Calculated properties

With r2SCAN+rVV10, we obtain for SnGaTlSe3 (Cmcm, no. 63) a density of states at the Fermi energy of 0.008 per eV per atom.
Calculations on Ba2Ir3SbO12 (C2) with DFT-r2SCAN yield an electron effective mass in a direction tilted 5 degrees from the a axis of 1.0 m_e, an electron effective mass along the b axis of 1.6 m_e and an electron effective mass in a direction tilted 5 degrees from the perpendicular to the ab plane of 2.3 m_e.
Calculations on Ca2InCl5 (Cmcm) with r2SCAN+rVV10 yield a ΔHf of -2.33 eV per atom.
With DFT-r2SCAN, we obtain for Ag2AsO4 (Fddd) a magnetic moment on the silver atom of 0.26 μ_B and a magnetic moment on the oxygen atom of 0.11 μ_B.
Calculations on AlMn4Ta (F-43m, no. 216) with DFT-r2SCAN yield a ΔHf of -0.08 eV per atom.
With DFT-r2SCAN, we obtain for YIrInGa4 (P4/mmm) a shear modulus μ of 49.7 GPa, a modulus of elasticity in tension of 128 GPa, a Poisson's ratio of 0.28, a crystallographic density Dx of 8.43 g/cc, a bulk modulus of 98.8 GPa and an elastic anisotropy (universal index) of 0.18.
Calculations on CuGeAs2 (I-42d) with DFT-r2SCAN yield an average interband ε₂ between 800 and 2500 nm of 15.
Calculations on MoCuO3F2 (P2_1/m, no. 11) with r2SCAN+U yield an occupation n_3d per Cu atom of 9.1, a copper 3d band centre (filled states only, valence band top at zero) of -2.83 eV, an occupation n_4d per Mo atom of 3.2, a molybdenum 4d band centre (filled states only, valence band top at zero) of -4.01 eV, an occupation n_2p per O atom of 4.7 and an oxygen 2p band centre (filled states only, valence band top at zero) of -2.30 eV.